Crystal; Symmetry; System; Theory; Result
orthorhombic Mn3Fe5 intermetallic; No. 25; -; LDA (VWN); net moment 0.0 μB per atom
monoclinic ordered In0.4Al0.6P(100) slab; No. 5; 17.8-Å-thick slab; TASK; calculated band gap 1.9 eV